MACE-MPA-0 (machine-learned potential) predicts that ZrNi3B (Pm-3m, no. 221) has a bulk modulus K of 164 GPa.

PET-OMAD-S (machine-learned potential) gives V4Si3Ge (R3, no. 146) a V/N of 13.2 A^3/atom.

r²SCAN gives Ba4AsI5 (C2/m) (on the lattice of Pb4AsI5) (remark: without LO-TO splitting) a highest phonon wavenumber at q = 0 (without LO–TO splitting) of 164 cm⁻¹.

GGA-PBEsol gives AlPO4 (Cmmm) a formation energy of -2.49 eV per atom. Experiment gives AlPO4 (berlinite, P3121) a formation enthalpy of -1692 kJ/mol (298 K).